Computed values

bare Ge(100) in the p(2×2) buckled-dimer reconstruction, F atom (in F4W; bonded to W; F-W 1.93 Å; one of 2 alike) of the adsorbed product of the step WF5* → WF4* + F* (earlier: WF6 dissociates at its bond to F), surface coverage 0.78 nm⁻²
functional: r²SCAN ΔSCF on r²SCAN+rVV10 geometries
remark: not checked against measurements; the product may have lower forms; less sure, as electrons probably drifted into a level that the hole pulls down
core-level F 1s binding-energy shift (relative to F bonded to W in gaseous WF6): -4.76 eV
final-state (screening) part of the F 1s shift (relative to F bonded to W in gaseous WF6): -2.56 eV

bare, unpassivated (110) In$_{0.5}$Ga$_{0.5}$As, F atom (bonded to As of the surface) of reacted XeF2 (split into Xe (with no bond to the surface), F (on Ga) and F (on As)), surface coverage 0.69 nm⁻²
functional: r²SCAN ΔSCF on r²SCAN+rVV10 geometries
remark: not checked against measurements; the alloy is an ordered stand-in; other products may be lower
core-level F 1s binding-energy shift (relative to F bonded to Xe in gaseous XeF2): -2.08 eV
initial-state part of the F 1s shift (relative to F bonded to Xe in gaseous XeF2): 0.02 eV
final-state (screening) part of the F 1s shift (relative to F bonded to Xe in gaseous XeF2): -2.10 eV